{"formula": "Ti(OH)2Cl2 + H2O → Ti(OH)3Cl + HCl TS (protolysis, gas phase)", "case": "singlet reaction channel", "xc": "ωB97X-D3(BJ)", "imaginary frequency magnitude [1/cm]": 691, "Σq_Hirshfeld (atoms of reactant 1) [e]": -0.07}
{"formula": "the transition state of the gas-phase protolysis MoH2(EtCp)2 + HI → MoH(EtCp)2I + H2", "case": "singlet path", "xc": "ωB97X-D3(BJ)", "imaginary frequency magnitude [1/cm]": 622, "r(Mo–H) for the extra bond linking the two reactants [Å]": 2.44, "Mayer bond order for the additional inter-reactant Mo-H bond": 0.16, "Σq_Hirshfeld (atoms of reactant 1) [e]": 0.58}
{"formula": "saddle point for the gas-phase TaH2(CH3O)3 + AlH3 → TaH3(CH3O)2 + AlH2(CH3O) ligand-exchange reaction", "case": "singlet reaction channel", "xc": "ωB97X-D3(BJ)", "imaginary frequency magnitude [1/cm]": 225, "r(Ta–Al) for the extra bond linking the two reactants [Å]": 2.77, "Mayer bond order for the additional inter-reactant Ta-Al bond": 0.38, "r(H–Al) for the extra bond linking the two reactants [Å]": 1.69, "Mayer bond order for the additional inter-reactant H-Al bond": 0.51, "Σq_Hirshfeld (atoms of reactant 1) [e]": 0.12}
{"formula": "transition state of the gas-phase protolysis Zr(N(CH3)2)4 + CH3OH → Zr(N(CH3)2)3(CH3O) + HN(CH3)2", "case": "singlet reaction channel", "xc": "ωB97X-D3(BJ)", "imaginary frequency magnitude [1/cm]": 317, "Σq_Hirshfeld (atoms of reactant 1) [e]": -0.02}
{"formula": "Ga(C2H5)3 + PH3 → Ga(C2H5)2(PH2) + C2H6 TS (protolysis, gas phase)", "case": "singlet reaction channel", "xc": "ωB97X-D3(BJ)", "imaginary frequency magnitude [1/cm]": 1333, "r(Ga–H) for the extra bond linking the two reactants [Å]": 1.73, "Mayer bond order for the additional inter-reactant Ga-H bond": 0.22, "Σq_Hirshfeld (atoms of reactant 1) [e]": 0.03}
{"formula": "transition state of the gas-phase silylation Hf(N(CH3)2)3Cp + SiH4 → Hf(N(CH3)2)2(SiH3)Cp + HN(CH3)2", "case": "singlet reaction channel", "xc": "ωB97X-D3(BJ)", "imaginary frequency magnitude [1/cm]": 63, "Σq_Hirshfeld (atoms of reactant 1) [e]": 0.46}
{"formula": "first transition state (TS1) along the pathway by which HCl breaks the Nb–O bond of NbO(OH)2-ONbO(OH)2 (a cluster representing Nb2O5) in water", "case": "3 further explicit waters, etchant at 1 mol/L, its parts already together, a path on which the metal first binds the new group; at this point: Nb-Cl forms", "xc": "B3LYP-D4/C-PCM", "imaginary frequency magnitude [1/cm]": 49}
{"formula": "Sn(CH3O)(CH3)3 + CH3OH → Sn(CH3O)2(CH3)2 + CH4 TS (protolysis, gas phase)", "case": "singlet reaction channel", "xc": "ωB97X-D3(BJ)", "imaginary frequency magnitude [1/cm]": 1120, "Σq_Hirshfeld (atoms of reactant 1) [e]": -0.01}
{"formula": "MoO2Br2 + HF → MoO(OH)Br2F addition transition state in the gas phase", "case": "singlet reaction channel", "xc": "ωB97X-D3(BJ)", "imaginary frequency magnitude [1/cm]": 896, "Σq_Hirshfeld (atoms of reactant 1) [e]": 0.16}
{"formula": "the transition state of the gas-phase ligand exchange Mo(CH2CHCH2)Cp(CO)2 + GeH4 → MoHCp(CO)2 + GeH3CH2CHCH2", "case": "singlet path, step 1 of 2", "xc": "ωB97X-D3(BJ)", "imaginary frequency magnitude [1/cm]": 99, "Σq_Hirshfeld (atoms of reactant 1) [e]": -0.03}
{"formula": "protolysis transition state (TaI5 + (CH3)3CNH2 → Ta((CH3)3CNH)I4 + HI, gas phase)", "case": "singlet reaction channel", "xc": "ωB97X-D3(BJ)", "imaginary frequency magnitude [1/cm]": 508, "Σq_Hirshfeld (atoms of reactant 1) [e]": -0.02}
{"formula": "the transition state of the gas-phase oxidative addition Ir(CH2CHCH2)(CO)3 + CH3OH → IrH(CH2CHCH2)(CH3O)(CO)3", "case": "singlet path", "xc": "ωB97X-D3(BJ)", "imaginary frequency magnitude [1/cm]": 1414, "Σq_Hirshfeld (atoms of reactant 1) [e]": 0.09}